DFT results

pentatitanium trisilicide (P63/mcm), (10-10)-oriented surface, outer planes as cut: Si2/Si2/Ti2/Ti2 at depths of 0.0/1.4/1.8/2.3 Å | r²SCAN+rVV10//rev-vdW-DF2 (remark: not checked against measurements) | surface energy γ (at mid-range chemical potentials) 3.98 J/m²
polar o-HfO2 with 12.5% of the cations replaced by Nd and 3.12% of the O sites left vacant as compensation, relaxed lattice parameters and positions (zero stress), one Hf28Nd4O62 SQS, no configurational averaging | r²SCAN+rVV10 (remark: not checked against measurements; the polar phase is strongly distorted) | mean optical dielectric constant 4.65
adsorbate-free Ir(111), surface Ir atom (bonded to 9 Ir, and to Co of the adsorbate; level with the adsorbate-free surface's top heavy atom) beside intact adsorbed CoCp(CO)2, areal coverage of 0.98 per square nanometer | r²SCAN on r²SCAN+rVV10 geometries (remark: partly dissociated, with a bond stretched by over 18%; at best metastable, as a reacted form is lower) | initial-state Bader charge of Ir (no core hole) -0.06 e | net Bader charge of the core-ionized iridium atom, core-hole charge included -0.21 e
gas-phase proton-transfer reaction SiH2I2 + HCOOH → SiHI2OCHO + H2 | transition-state theory with Eckart tunneling on r²SCAN-D4//ωB97X-D3(BJ) (remark: the same calculation in ωB97M-V missed its lab check on rates) | log10 k at 100 °C (high-pressure limit, k in cm³ molecule⁻¹ s⁻¹) -24.3 | log10 k at 200 °C (high-pressure limit, k in cm³ molecule⁻¹ s⁻¹) -22.4 | log10 k at 300 °C (high-pressure limit, k in cm³ molecule⁻¹ s⁻¹) -21.1 | log10 k at 400 °C (high-pressure limit, k in cm³ molecule⁻¹ s⁻¹) -20.2
baddeleyite-type hafnia, v_O–Sn_Hf pair, O site with Hf coordination number 3 and average bond distance 2.08 Å, supercell moment 1 μB for charge +1, 0 μB for charge 0 | DFT-HSE06 (remark: one charge is never the lowest (negative U)) | (+/0) CTL above the VBM 2.75 eV | (+/0) CTL below the CBM 2.97 eV
InGaZnO4 quenched into the amorphous state at 270 K ps⁻¹, O atom (bonded to 3 In and 1 Ga; 3.34 Å from the defect) at interstitial H (charge +1; as a hydroxyl; nearest metals Ga at 2.5 Å, Ga at 2.6 Å, Ga at 2.7 Å, In at 2.8 Å and Zn at 2.8 Å) | HSE06 on r²SCAN geometries (remark: such values missed their lab check; a learned potential made the glass) | ¹⁷O quadrupole coupling C_Q (eQV_zz/h) 1.75 MHz
Ce-substituted ZrO2 (monoclinic, P21/c) with a Ce cation fraction of 6.25%, film constrained in plane to the (111) net of the polar phase, biaxially strained by +2%, own lowest-energy orientation, alloy modeled by one Zr30Ce2O64 SQS | r²SCAN+rVV10 (remark: not checked against measurements) | mean strain-clamped static permittivity, electronic plus ionic 22.4 | clamped static out-of-plane κ for a long axis about 55° and a 2-fold axis about 55° to the film normal, the normal lying in the obtuse angle 23.2 | mean optical dielectric constant 5.16 | lowest eigenvalue of the clamped static dielectric tensor 19.5 | intermediate principal value of the clamped static dielectric tensor 23.3 | highest principal component of the static clamped-strain permittivity 24.4
the gas-phase reaction CH3CH(CH3)CHC(CH3)CH3 → CH3C(CH3)CHC(CH3)CH3 + H | a collision-limit estimate on ωB97M-V//PBE0-D3(BJ) with Lindemann falloff (remark: not checked against measurements) | log10(k_max / s⁻¹) at 300 °C in 100 Pa N2, with k_max an upper bound on the rate constant -15.1
dissociation of adsorbed CH3OH into adsorbed CH2OH and H on F-precovered Mo(110) (7.1 F atoms per nm²), in-plane cell area 1.12 nm² | rev-vdW-DF2 (remark: not checked against measurements; the layer rearranges into a higher form than its reference, and a lower one may exist) | reaction energy for separately adsorbed reactants and products 0.18 eV
isolated neutral C–Zn atom pair, lowest state found, referenced to the free atoms | scalar-relativistic CCSD(T) (remark: not checked against measurements) | interaction energy at a separation of 1.5 Å 1.441 eV | interaction energy at a separation of 1.6 Å 0.298 eV | interaction energy at a separation of 1.8 Å -0.718 eV
Si0.5Ge0.5(100)-(2×1), with one H on each dimer atom, etch step (*Si)GeH3 → *SiH + GeH2(g) (GeH2 leaving; once the site has reacted with 2 H2), at the Ge that starts bonded to H at 1.53, H at 1.53, H at 1.54 and Si at 2.39 Å, whose 1.53 Å bond breaks, whose 2.39 Å bond breaks, 1.22 nm² cell | r²SCAN+rVV10 (remark: one random arrangement of the alloy; the saddle covers only part of the step) | Si-H distance at the transition state (a bond that the reaction forms) 1.82 Å | germanium–hydrogen separation in the transition state for the bond that breaks 1.72 angstrom | germanium–silicon separation in the transition state for the bond that breaks 2.41 angstrom | ν_imag(TS) (lower bound) 317 1/cm
dissociation of adsorbed CHCHC into adsorbed CCHC and H on N-precovered Rh(111) (4.0 N atoms per nm²), in-plane cell area 1.01 nm² | RPBE//rev-vdW-DF2 (remark: the layer rearranges into a higher form than its reference, and a lower one may exist) | activation energy (Ea) relative to the adsorbed reactant state 0.96 eV | reverse barrier referenced to the products adsorbed separately 0.39 eV | change in transition-state energy from the clean surface, with both energies relative to the gas 0.49 eV
splitting of the silicon–nitrogen bond of Si(OH)2-NH in the Si(OH)2NH(SiH2NH)3 ring, a molecular model of silicon nitride, on reaction with OH⁻ in water, 3 extra explicit H2O, [etchant] = 1 M, associative pathway | ωB97M-V/C-PCM//B3LYP-D4 (remark: this method missed its lab check; ωB97M-V's Si-N barriers are far below those from measured etch rates) | Gibbs energy of activation at 25 °C taken as the largest increase from the reactants or any preceding minimum 67.3 kJ mol⁻¹ | base-10 logarithm of the per-bond Eyring rate in s⁻¹ at 25 °C and an etchant concentration of 1 mol L⁻¹ 1.0
the gas-phase dissociative ionization e⁻ + PbOCl2 → PbOCl + Cl⁺ + 2 e⁻ | CCSD(T)//ωB97X-D3(BJ) (remark: not checked against measurements) | thermochemical threshold Eth(0 K) 14.65 eV
gaseous YCl2(OSiMe3) | PBE0-D3(BJ) | magnitude of the dipole moment 2.76 D | E(HOMO) -8.22 eV | calculated E_LUMO − E_HOMO 5.87 eV | zero-point vibrational energy (ZPVE) 306.4 kJ mol⁻¹ | standard molar entropy at 298 K 516 J/(mol K) | harmonic IR peak position of the most intense band 972 1/cm
α-cristobalite SiO2 (101) with silanol number αOH = 4.9 nm⁻² (single silanols), Al atom (in CH5AlN; bonded to N and C, and to 2 O of the surface) of the adsorbed product of the step O-AlMe2* + NH3 → O-AlMe(NH2)* + CH4 (earlier: AlMe3 monomer binds at O-H and loses Me as CH4), areal coverage of 0.61 per square nanometer | r²SCAN ΔSCF on r²SCAN+rVV10 geometries (remark: its lab check passed, but had no case like this; its calibration, in a metal, may not carry over; the product may have lower forms) | Al 2p3/2 XPS binding energy referred to the vacuum level of the surface before adsorption and calibrated to a single measured peak 79.49 eV
Se(SiMe3)2 adsorbed on hydroxylated α-Al2O3(0001), with 15.3 bridging OH per nm², not dissociated, surface concentration 0.73E14 cm-2 | r²SCAN+rVV10 | Bader charge on the adsorbate (net, positive for electron loss) 0.03 e | VL shift upon adsorption -0.17 eV
amorphous In-Ga-Zn oxide (In:Ga:Zn = 2:1:2), O atom (bonded to 2 In and 2 Zn; 2.85 Å from the defect) at an O vacancy holding two H (charge 0; as two H on metals; the missing O was bonded to 2 In, 1 Ga and 1 Zn; nearest metals Zn at 1.9 Å, In at 2.2 Å, Ga at 2.3 Å, In at 2.6 Å and Zn at 3.1 Å) | HSE06 on r²SCAN geometries (remark: such values missed their lab check; a learned potential made the glass; includes a lasting rearrangement of the glass) | ¹⁷O quadrupole coupling C_Q (eQV_zz/h) -1.59 MHz
the aqueous conversion of [MnF(H2O)5]⁺ (octahedral, sextet) to [MnF(H2O)4]⁺ (trigonal bipyramidal, sextet), balanced by liquid water | PBE0-D3(BJ)/SMD//B3LYP-D4 with no outer waters (remark: not checked against measurements) | change in standard Gibbs free energy at 25 °C 6.0 kJ mol⁻¹
P42/nmc tetragonal HfO2, Ba on 3.12% of cation sites, compensating O vacancies on 1.56% of O sites, film constrained in plane to the (111) net of the polar phase, biaxially strained by 0%, own lowest-energy orientation, alloy modeled by one Hf31BaO63 SQS | DFT (LDA) (remark: not checked against measurements; the tetragonal cell is distorted, and is tetragonal only on average) | mean optical dielectric constant 5.18
isolated neutral Xe–W atom pair, lowest state found, referenced to the free atoms | scalar-relativistic Hartree-Fock (remark: not checked against measurements; lacks spin-orbit coupling, which matters here) | interaction energy at a separation of 3.25 Å 0.301 eV
O vacancy with added S near the amorphous SiO2/amorphous InGaZnO4 interface (model 2), 0.5 Å from interface 1 on the amorphous InGaZnO4 side | TASK (remark: one site in one model; one charge is only metastable; the glass itself may hold the carrier; includes a wider rearrangement of the stack; the same calculation in HSE06 missed its lab check) | +1/0 CTL referenced to the VBM of amorphous InGaZnO4 -0.30 eV
Si-terminated tetragonal MoSi2(112) surface with one Si atom at 2.5 Å depth replaced by Ag | rev-vdW-DF2 | signed vertical distance of Ag above the clean slab's top atoms -2.38 angstrom | off-center displacement of Ag 0.13 angstrom | shortest Ag–Si distance 2.46 angstrom | shortest Ag–Mo distance 2.72 angstrom | AIM atomic charge q_Ag -0.43 e | maximum displacement of the host atoms 0.27 angstrom
the aqueous oxidation of the Si-Si bond of SiH(SiH3)2-SiH3 (a cluster model of silicon) by H2O2 with HCl, 3 further explicit waters, etchant at 1 mol/L, its parts already together, one-step oxidation | ωB97M-V/SMD//B3LYP-D4 (remark: this method missed its lab check) | Gibbs energy of activation at 25 °C taken as the largest increase from the reactants or any preceding minimum 142.9 kJ mol⁻¹ | lg(k/s⁻¹) per bond from Eyring theory at 25 °C and c(preassociated etchant) = 1 mol/L -12.2